Compound, Symmetry, Case, Method, Remark, Result
an O vacancy with added F near the interface of monoclinic HfO2(001) on amorphous SiO2, -, 1.5 Å into the monoclinic HfO2 from interface 1, r²SCAN, one site in one model; the same calculation in HSE06 missed its lab check, (+1/-1) charge transition level above the VBM of monoclinic HfO2 4.09 eV
bixbyite In2O3 exposing an adsorbate-free (111) plane, -, "O atom (bonded to Mo, and to In of the surface) of intact adsorbed MoO2Cl2, adsorption density 0.56 nm⁻²", r2SCAN ΔSCF on r2SCAN+rVV10 geometries, "not checked against measurements; at best metastable, as a reacted form is lower; less sure, as electrons probably drifted into a level that the hole pulls down", O 1s BE shift (reference: O attached to Mo in MoO2Cl2 vapor) -1.95 eV; screening contribution to the O 1s binding energy shift with respect to O bound to Mo in gaseous MoO2Cl2 -1.53 eV
a single Pt adatom at an A step (with a square microfacet) of Zr(0001), -, -, r2SCAN+rVV10, this method missed its lab check on barriers; the slab's magnetism may be an artefact, "hopping activation energy on the upper side of the step, on the terrace 0.368 eV; migration barrier along the step bottom, by hopping 0.609 eV; step-descent barrier by hopping, from the upper step edge 1.320 eV; additional step-edge barrier for hopping down, taken as descent saddle energy minus terrace saddle energy 1.008 eV; interlayer diffusion barrier by the exchange (push-out) mechanism, from the upper step edge 0.332 eV; ES barrier for descent by exchange, E_saddle(step) − E_saddle(terrace) 0.019 eV"
one oxygen atom introduced into the amorphous Ir45Ta55 structure, -, "over-cell mean, most stable site occupation 0.5 in equilibrium with triplet O2 treated as an ideal gas", PBEsol on rescaled r2SCAN geometries, "not checked against measurements; the glass itself settled at a site, which makes this unsure; a most stable site has a host atom moved to another place, and a lower one may have been missed; a site's energy may be too low, if the glass itself settled; a learned potential made the glass", "log10 gas pressure (bar, 25 °C) -111.6; log10 gas pressure (bar, 100 °C) -87.2; log10 gas pressure (bar, 400 °C) -44.2"
scission of the Si-N bond of SiF3-NHSiH3 (a Si3N4 model cluster) by HF2⁻ in aqueous solution, -, "4 additional explicit water molecules, 1 M etchant, associative mechanism", LC-ωPBE-D3(BJ)/SMD//B3LYP-D4, this method missed its lab check; ωB97M-V's Si-N barriers are far below those from measured etch rates, Gibbs free energy of activation ΔG‡ at 25 °C for the greatest climb from the reactants or any previously reached minimum 31.9 kJ/mol; lg(k/s⁻¹) per bond from Eyring theory at 25 °C and c(etchant) = 1 mol/L 7.2
amorphous In-Zn oxide (In:Zn = 1:2), -, "O atom (bonded to 1 In and 3 Zn; 3.68 Å from the defect) at interstitial H (charge +1; as a hydroxyl; nearest metals Zn at 2.2 Å, In at 2.5 Å, In at 2.7 Å, Zn at 2.8 Å and Zn at 2.9 Å)", r²SCAN, such values missed their lab check; a learned potential made the glass, electric quadrupole coupling constant C_Q of the O-17 nucleus -2.98 MHz; asymmetry parameter η of the electric field gradient tensor 0.17
rhodium aluminide, #221, "iodine trapped by the rhodium vacancy, 8 Al and 6 Rh around the iodine atom", r²SCAN, -, partial charge on iodine from Bader analysis -0.98 e; iodine atomic volume V from Bader partitioning 23.2 Å³
Ti diffusion along the Σ3 (110) twist grain boundary in bcc Mo, -, -, RPBE, the same calculation in r2SCAN missed its lab check, "[1-12] diffusion activation energy, migration plus any defect formation 3.61 eV; [1-1-1] diffusion activation energy, migration plus any defect formation 3.36 eV; activation energy difference relative to bulk diffusion, along the easiest direction -0.73 eV; minimum Q_gb plus segregation energy, relative to lattice diffusion -0.58 eV"
wurtzite-structure AlN containing 8.33 at.% zinc and 8.33 at.% hafnium relative to total cations, -, "(0001) film, 0% biaxial strain, Al40Zn4Hf4N48 SQS cell, homogeneous polarization switching via the h-BN-like structure", LDA, the same calculation in r2SCAN+rVV10 missed its lab check; real films switch at far lower fields, "homogeneous-switching coercive field from the path's steepest slope, forward 29.4 MV/cm; E_c,int from the path's maximum slope, backward direction 29.5 MV/cm"
cubic aluminum arsenide, -, "O_As-V_Al, charge -2, C3v symmetry, local vibrational mode: the 3rd highest of 4, in a phonon gap", r²SCAN, -, "modal KE fraction (nearby As, 3rd highest value of 3) 0.06; tilt of the defect O atom's oscillation direction away from ⟨111⟩ 1 °"
amorphous phase of In-Ga-Zn-O with 1:4:1 cation stoichiometry, -, "Ga atom (bonded to 4 O; to 5 O without the defect; 2.33 Å from the defect) at interstitial H (charge -1; as a hydroxyl; nearest metals Ga at 2.3 Å, Ga at 2.5 Å, Ga at 2.5 Å, Ga at 2.9 Å and In at 3.3 Å)", LAK on r2SCAN geometries, "such values missed their lab check; a learned potential made the glass; metals trap two of the electrons, and in HSE06 such forms are almost never as stable as charge +1; includes a lasting rearrangement of the glass", C_Q (e²qQ/h) of ⁷¹Ga -11.2 MHz
2H-aluminum nitride, -, "Fe_Al center, charge 0, spin 5/2, about C3v symmetry, nucleus: Al with 4 N at 1.88 to 1.90 Å, 3.09 Å from the atom with the most spin, mean of 3 alike", PBEsol on HSE06 geometries, the isotropic part lacks core polarization, ²⁷Al isotropic hyperfine coupling constant 2.46 MHz; axial part b of the aluminum-27 hyperfine interaction (A∥ = A_iso + 2b) 0.74 MHz
ZrSiO4, I41/amd, "F on O's site next to interstitial H, charge +1, spin 1/2, about C1 symmetry, nucleus: O with 1 Si at 1.62 Å and 2 Zr at 2.13 to 2.27 Å, 2.27 Å from the atom with the most spin", HSE06, this charge is never the stable one, principal component of A(¹⁷O) with the smallest absolute value -0.96 MHz; ¹⁷O principal hyperfine coupling constant (middle by magnitude) 2.73 MHz; principal component of A(¹⁷O) with the largest absolute value 3.09 MHz; core-polarization contribution to the ¹⁷O isotropic hyperfine coupling constant 0.32 MHz
F-for-O substitution in amorphous In-Ga oxide with 2 In to every 1 Ga, -, "charge: +1, species: fluoride, F neighbors: In 2.14 Å, In 2.19 Å", r²SCAN, a learned potential made the glass; it settled at another place or with other bonds, highest harmonic vibrational frequency of the defect atoms (host fixed) 354 cm-1; Bader charge q_Bader of that F -0.78 e
Pd solute at the Σ9 (111)/(-1-15)[1-10] asymmetric tilt GB in fcc Cu, -, "substitutional at the most compressed Cu site, one solute per 1.00 nm²", r²SCAN, this method missed its lab check, segregation energy relative to a substitutional site in bulk Cu (negative = favorable segregation) 0.22 eV
amorphous Ga-Zn oxide (Ga:Zn = 5:1), -, "O atom (bonded to 2 Ga and 1 Zn; 1.44 Å from the defect) at interstitial H (charge -1; as a hydroxyl; nearest metals Ga at 2.3 Å, Ga at 2.4 Å, Ga at 2.6 Å, Ga at 2.7 Å and Zn at 3.1 Å)", r²SCAN, "not checked against measurements; a learned potential made the glass; metals trap two of the electrons; without the cell's charged background, about 0.2 eV higher per unit of positive charge; with the core hole its sign may differ", "O 1s BE shift (initial state only) vs. mean O BE of the defect-free film -0.31 eV; O 1s BE shift (initial state only, same atom, defective minus pristine) 0.08 eV"
conversion of Al(OH)2(NHAlCl2(H2O))(H2O) into Al(OH)2(NH2)(H2O) and AlFCl2(H2O) by reaction with HF in water, -, "1 M undissociated species in pure water, implicit solvent only", ωB97M-V/C-PCM//B3LYP-D4, checked against only a few measurements, reaction free energy at 25 °C -68.4 kJ/mol
carbon substituted for silicon near the interface of SiO2 with the (11-20) face of 4H-SiC, -, "4H-SiC side, 0.9 Å from interface no. 1", HSE06, one site in one model; shallow levels aren't counted, "equilibrium defect charge at E_F − E_V = 0, referenced to the 4H-SiC valence band 0.00 e; stable defect charge in the n-type limit (E_F = E_CBM) of 4H-SiC -1 e"
the reaction HI* + F* → HF* + I* on Rh(111) precovered with 11.9 F per nm², -, 1.01 nm² cell, harmonic transition-state theory on optB88-vdW//rev-vdW-DF2, "the same calculation in rev-vdW-DF2 missed its lab check on clean surfaces' barriers; an adsorbed state may be short-lived; the path may rise further; only an estimate, as no saddle converged", "log10 of the reverse rate coefficient in s⁻¹ per surface site at 300 °C, for unit coverages of the reacting species -10.1"
amorphous phase of In-Ga-Zn-O with 5:1:6 cation stoichiometry, -, "Ga atom (neighbours O at 1.82, 1.88, 1.90, 2.02 and 2.16 Å; nearest metal Zn at 2.91 Å), melt-quench model no. 6, without defects", r²SCAN, not checked against measurements; a learned potential made the glass, Ga 1s BE shift (initial state only) vs. mean Ga BE of the defect-free film 0.02 eV
"clean (010)-oriented NiSi surface (Pnma convention, b shorter than a and c)", -, "C atom (bonded to 2 C and 2 Co) of intact adsorbed dicobalt hexacarbonyl tert-butylacetylene, adsorption density 0.44 nm⁻²", r2SCAN ΔSCF on r2SCAN+rVV10 geometries, "not checked against measurements; the thin slab distorts; the surface is metastable, as it has a lower form; partly dissociated, with a bond stretched by over 18%; a bond of the surface opens", "core-level C 1s binding-energy shift (relative to C bonded to 2 C and 2 Co in gaseous CCTBA, after adding the adsorbate-free surface's work function) -2.15 eV; initial-state part of the C 1s shift (relative to C bonded to 2 C and 2 Co in gaseous CCTBA, after adding the adsorbate-free surface's work function) -0.07 eV; final-state (screening) part of the C 1s shift (relative to C bonded to 2 C and 2 Co in gaseous CCTBA, after adding the adsorbate-free surface's work function) -2.08 eV"
amorphous phase of In-Ga-Zn-O with 10:1:1 cation stoichiometry, -, "Ga atom (bonded to 4 O; 3.82 Å from the defect) at an O vacancy with one H 2.3 Å away (charge -1; as H on metal; the missing O was bonded to 3 In; the metals nearest to the vacant site are In at 1.5 Å, In at 1.9 Å, In at 2.3 Å, In at 3.1 Å and In at 3.5 Å)", HSE06 on r2SCAN geometries, "such values missed their lab check; a learned potential made the glass; it may ionize in a larger cell; metals trap two of the electrons, and in HSE06 such forms are almost never as stable as charge +1", C_Q (e²qQ/h) of ⁷¹Ga 14.2 MHz
reaction Co(CO)4(g) + SiH3N(CH3)2(g) → CoSi(s) + CH3NCH2(g) + 4 CO(g) + 2 H2(g), -, -, ωB97M(2) with measured sublimation enthalpies and rev-vdW-DF2's formation energy of the solid, the same calculation in ωB97M-V missed its lab check, reaction enthalpy at 298 K 2.99 eV
alpha-alumina, -, "Ca_Al-H_i, charge +2, spin 1, about C1 symmetry, nucleus: O with 4 Al at 1.88 to 2.12 Å and 1 O at 2.14 Å, 7.11 Å from the atom with the most spin", HSE06, -, local p-channel spin population (PAW-sphere projection) 0.396 electrons
reaction Ir(Me-amd)(CO)2* → Ir(CO)2* + Me-amd* on Ir(111) precovered with 5.6 CO per nm², -, "1.61 nm² cell, Me-amd: N,N'-dimethylacetamidinate", harmonic transition-state theory on optB88-vdW//rev-vdW-DF2, "the same calculation in rev-vdW-DF2 missed its lab check on clean surfaces' barriers; a lower path may have been missed; DFT didn't follow the whole path; may be too fast, as any rise to the separated fragments isn't counted", "log10 k_f(200 °C) in s⁻¹ 3.1; log10 k_f(300 °C) in s⁻¹ 4.7; log10 k_f(400 °C) in s⁻¹ 5.7; log₁₀ of the reaction probability per gas-surface collision at 300 °C, without blocking by the layer 0.0"
short-circuited Ta(110)/Pca2_1-Hf0.5Zr0.5O2(001)/Ta(110) heterostructure, -, "8 cation planes thick, ordered alloy, bcc Ta strained to fit the film, abrupt single-domain model, polarization counted from cubic fluorite, polarized from bottom to top, with one O moved from the film's outermost layer into the electrode at the bottom interface, one per 79 Å², neutral cell", r2SCAN+rVV10, not checked against measurements, number of electrons donated by the defect to the bottom electrode's own atoms (Bader analysis) -0.52; Bader electron transfer from the defect to the top electrode atoms -0.06; q_Bader of the moved O -1.40 e; z-depth of the moved O relative to the electrode's first metal plane (positive into the electrode) 1.07 Å
a Si dangling bond (backed by two Si and one O) with added S near the interface of HfO2/SiO2 on Si(001), -, "0.6 Å into the Si from interface 1, the upper (001) face of Si against SiO2", HSE06, one site in one model; the passivant also bonds to other atoms; its rebonding leaves an atom further out short of a bond, "total spin magnetisation in charge state 0 1 μ_B; shortest bond length of the S atom, to Si, charge state 0 2.158 Å; q_IAO(S), charge state 0 -0.41 e; largest local magnetic moment by Hirshfeld analysis, on Si, charge state 0 0.60 μ_B"
TiC, Fm-3m, "Os on Ti's site, rich limits set by the pure elements or spontaneous vacancies, ignoring other compounds", PBEsol on r2SCAN geometries, not checked against measurements, heat of solution of bulk osmium at the Ti-rich limit 1.86 eV; heat of solution of bulk osmium at the C-rich limit 1.19 eV
α-cristobalite SiO2(101) surface with 4.9 single silanol groups per nm², -, "band of the antisymmetric C-H stretch of CH3 bonded to N (the higher in wavenumber of 2 such; 6 modes per cell) at the reacting site after the step La-O-H* + Hf(NMe2)4 → La-O-Hf(NMe2)3* + HNMe2 (earlier: LaCp3 binds at O-H and loses Cp as CpH, then H2O replaces the grafted group's Cp with OH, releasing CpH (twice)), supercell cross-section 1.6 nm²", rev-vdW-DF2, "other bonds also changed, which the equation doesn't show; the product may have lower forms", mean bond length ⟨r⟩ of the stretching bonds 1.104 Å
(OH + H)/Si(100)-(2×1) at one pair per dimer with all OH along the same edge of the row, -, "reaction O-H* + O-SiH2(NEt2)* → (O)2SiH2* + HNEt2 (later ligand exchange; following O-H* + SiH2(NEt2)2 → O-SiH2(NEt2)* + HNEt2; the grafted Si is bonded to one O of the surface), slab area 1.18 nm² per cell", r2SCAN+rVV10, may be largely strain, "μ_after − μ_before for the surface in this step (per cell, outward component, without any gaseous product) -0.40 e Å"
oxygen interstitial (O_i) in the vicinity of the Si(001)–SiO2 interface (structural model 3), -, "interface 1, 0.1 Å on the Si side, 2 Si coordination for charge 0, 2 Si coordination for charge -2, E_F = E_V of Si, μ referenced to O2 molecules", HSE06, one site in one model; its rebonding leaves an atom further out short of a bond; not checked against measurements, formation energy (q = -1) -0.04 eV; formation energy (q = -2) 1.03 eV
aqueous cleavage of the Ti-N bond of Ti(NH2)3-NHTi(NH2)3 (a cluster model of a nitrogen-rich nitride of Ti) by water, -, "neat H₂O, hydrolytic route, 3 added explicit H₂O", ωB97M-V/C-PCM//B3LYP-D4, "this method missed its lab check; includes the metal's uptake of water; the metal may hold too few waters; forms with a further bridge, which can be much lower, were left out", "complexation free energy at 25 °C (reactant complex minus separated reactants) -342.3 kJ/mol; ΔG‡ (Ti–N cleavage, 25 °C, vs. separated reactants) -309.8 kJ/mol"